Calculations on trigonal Ca2YSe3 (P-3m1) with PBEsol yield a lowest zone-centre optic mode frequency (negative when imaginary) of 94.40 cm^-1.

Calculations on rhombohedral Hf2MnOs3 (R-3m) with PET-OMat-S (machine-learned potential) yield a lowest zone-centre optic mode frequency (negative when imaginary) of 63.20 cm^-1.

With HSE06, we obtain for orthorhombic RbCN (Pmmn) a lowest zone-centre optic mode frequency (negative when imaginary) of 40.48 cm^-1.

Calculations on tetragonal Ti2Ni4SnGa (P4/mmm) with PBEsol yield a lowest zone-centre optic mode frequency (negative when imaginary) of 93.60 cm^-1.